Computed values

We ran r2SCAN+rVV10 on a slab model of the antipolar orthorhombic Pbca ZrO2 (011) surface (free-standing, 3 cation layers) (hkl relative to a 10.1 Å × 5.3 Å × 5.1 Å cell, unpassivated) (remark: not checked against measurements; the film left that phase as it relaxed, and what it became depends on the search) and found that its excess normal force per unit width per face along the 7.32 Å cell edge (positive in tension) is 2.97 N/m, its surface excess stress per side of the slab, at right angles to the 7.32 Å cell axis (negative if compressive) is 1.66 N/m and its absolute excess shear stress per surface along the 7.32 Å lattice vector is 0.02 N/m.